At the r2SCAN+rVV10+SOC level, ordered Mg0.5Hg0.5Te (Pmn21) shows a calculated band-gap energy of 0.8 eV. At the HSE level, the (001) facet of magnesium selenide (MgSe2) (C2/m) (9.7-Å-thick slab) shows an electron affinity χ of 4.2 eV. At the GGA-PBEsol level, the (111) facet of Ti-In compound Ti3In (Pm-3m) (7.1-Å-thick slab) shows a surface formation energy of 1.9 J m⁻². At the HSE level, the (110) facet of iridium rhodium zinc silicide (IrRhZnSi) (F-43m) (4.2-Å-thick slab) (remark: doubtful: it includes the strain energy of another functional's geometry) shows a surface formation energy of 1.6 J m⁻². According to GGA-PBEsol, neutral scandium on the tellurium site (next to 3 Cu and 2 Sc) in cesium scandium copper telluride (CsSc3Cu2Te6) (C2/m) (36-atom cell, μi = μi(pure element)) (remark: doubtful) has a ΔEf of 2.9 eV. According to HSE, a neutral copper-site vacancy in Hf-Au-Cu-Zn compound Hf3AuCu2Zn3 (P31m) (simulation box of 27 atoms) has a density of states N(E) averaged over approximately EF ± 0.4 eV of 0.516 states/eV per atom. At the r2SCAN+SOC level, a neutral platinum-site vacancy in Pt-Cu-Al compound PtCu2Al2 (P3m1) (30-atom cell, μi = μi(pure element)) (remark: doubtful: it includes the strain energy of another functional's geometry) shows a ΔEf of 3.1 eV. At the r²SCAN level, ruthenium boride (Ru2B3) (P63/mmc) shows a density of states N(E) averaged over approximately EF ± 0.4 eV of 0.189 states/eV per atom. At the PET-MAD-S 1.6 (machine-learned potential) level, the (001) facet of Mg-Zr-Rh compound MgZrRh (Pnma) (12.2-Å-thick slab) shows a surface formation energy of 2.0 J m⁻². At the GGA-PBEsol level, yttrium-site ruthenium in fergusonite yttrium niobate (1/4 substitution) shows a net magnetic moment of the simulation cell (spin only) of 5 Bohr magnetons and a largest on-site spin moment of 3.370 Bohr magnetons. According to GGA-PBEsol, the (10-10) facet of Pt-Ni-Al compound PtNi2Al3 (P-3m1) (3.6-Å-thick slab) (remark: doubtful) has a density of states N(E) averaged over approximately EF ± 0.2 eV of 0.617 states/eV per atom. According to SOGGA11, In6GaP5As2 (Cm) has a calculated energy gap between occupied and unoccupied states of 0.091 eV. According to SG4, Cd2SnPbAs2Sb2 (P1) has a calculated band-gap energy of 0.0 eV. At the LDA level, Sc6Sb3AsSe2 (C2/m) shows a density of states N(E) averaged over approximately EF ± 0.4 eV of 0.401 states/eV per atom. At the r²SCAN level, the (110) facet of Co-Pd compound CoPd2 (Immm) (10.9-Å-thick slab) shows a density of states N(E) averaged over approximately EF ± 0.2 eV of 0.703 states/eV per atom, a spin polarization near EF of -56.51 % and a largest on-site spin moment of 2.284 Bohr magnetons. According to mBEEF, the Ti-Ir compound Ti2Ir (I4/mmm) has a calculated band-gap energy of 0.0 eV. At the r²SCAN level, the La-Cu-In compound La2CuIn7 (P4mm) shows a density of states N(E) averaged over approximately EF ± 0.4 eV of 0.383 states/eV per atom. At the GGA-PBEsol level, the Mg-Sc-Ni-Cu compound MgScNiCu (F-43m) shows a c44 of 53.41 GPa, an isotropic Poisson ratio (VRH) of 0.316, a longitudinal wave velocity of the polycrystalline aggregate of 5.392 km/s, a shear sound speed (polycrystalline) of 2.796 km/s and a θD from the mean sound velocity of 377.4 K. At the LDA level, gallium-site silicon (site 1 of 5) in ordered Ga0.625Al0.375P0.375As0.625 (P3m1) (1/15 substitution) (remark: doubtful: it includes the strain energy of another functional's geometry) shows a substitutional energy of 1.3 eV. At the DD-r2SCANH level, KIBr6 (C2/m) (remark: doubtful: the step to a band edge, which was taken from another method's bands, may not hold here) shows a calculated largest energy gap near the Fermi level of 2.915 eV and a calculated energy gap between occupied and unoccupied states of 2.915 eV. According to GGA-PBEsol, a film, in (001) orientation, of scandium vanadium antimonide (ScVSb) (roughly 13 angstroms thick, using the ordered phase's crystallographic axes, outermost scandium atoms replaced by zirconium) has an electron work function of 4.1 eV. At the LDA level, lanthanum indium germanide (La3InGe) (Fmmm) shows a density of states N(E) averaged over approximately EF ± 0.4 eV of 0.860 states/eV per atom. According to rev-vdW-DF2, neutral molybdenum on the tellurium site (site 2 of 4) in tungsten titanium molybdenum telluride (W2TiMoTe8) (P-6m2) (simulation box of 36 atoms) has a density of states N(E) averaged over approximately EF ± 0.4 eV of 0.326 states/eV per atom. At the WC level, germanium-site antimony in Zr2TiGeO8 (P2) (1/4 substitution) shows a net magnetic moment of the simulation cell (spin only) of 0.998 Bohr magnetons and a largest on-site spin moment of 0.194 Bohr magnetons. According to MACE-MPA-0 (machine-learned potential), Hf2ScPt2Ag3 (Amm2) has a shear modulus (VRH average) of 37.72 GPa, a VRH Young's modulus of 100.5 GPa, a maximum zone-centre phonon frequency ω_max of the modelled cell of 181.1 cm-1, an enthalpy of mixing ΔH_mix from the P-62m end members Sc3Pt2Ag3 and Hf3Pt2Ag3 of -2.546 meV/atom, an isotropic Poisson ratio (VRH) of 0.332 and a longitudinal wave velocity of the polycrystalline aggregate of 3.538 km/s. At the GGA-PBEsol level, HfZr3N4O2 (Amm2) (remark: doubtful: it relaxed to a cell whose proportions differ from the given one's by over 8%) shows an atomic volume of 17 Å3/atom. At the GGA-PBEsol level, the (110) surface of RhPdZnGa (P4mm) (8.6 Å film) shows an electron work function of 4.9 eV. According to r²SCAN, the (10-10) surface of Sc3ZnAl3Ge2 (P-62m) (5.9 Å film) has a density of states N(E) averaged over approximately EF ± 0.2 eV of 0.374 states/eV per atom. At the HSE level, titanium copper gallium nitride (Ti4CuGaN2) (P-6m2) shows a density of states N(E) averaged over approximately EF ± 0.2 eV of 0.380 states/eV per atom. According to HSE12, oxygen-site bromine in magnetite (iron(II,III) oxide) (1/16 substitution) has a net magnetic moment of the simulation cell (spin only) of 55 Bohr magnetons and a largest on-site spin moment of 4.220 Bohr magnetons. At the r²SCAN level, the (001) facet of lithium lanthanum germanide (LiLaGe2) (Pnma) (5.4-Å-thick slab) shows a surface formation energy of 1.0 J m⁻². According to r²SCAN, gallium-site zinc in Zr4GaC2P (P-6m2) (1/4 substitution) has a density of states N(E) averaged over approximately EF ± 0.4 eV of 0.392 states/eV per atom.